{"compound": "CsLi2Cl3 (cesium lithium chloride)", "space_group": "P-4m2", "method": "hybrid DFT (HSE06)", "remark": "doubtful", "directionally averaged hole effective mass (harmonic mean) [m₀]": 2.077}
{"compound": "V2MoO6 (vanadium molybdenum oxide)", "space_group": "P-31m", "system": "+1.2% biaxial strain parallel to (0001)", "method": "DFT (r2SCAN)", "V/N [Å^3/atom]": 10.2}
{"compound": "niobium digermanide", "space_group": "I4/mmm", "system": "+0.75% biaxial strain parallel to (001)", "expt.": "unstrained NbGe2 (phase not stated): band gap 0 eV (metallic, no gap)", "method": "HISS", "calculated band gap Eg [eV]": 0.00}
{"compound": "MnFeGe", "space_group": "P63/mmc", "system": "at 6 GPa", "method": "OFR2", "magnetic moment [Bohr magnetons per atom]": 0.91}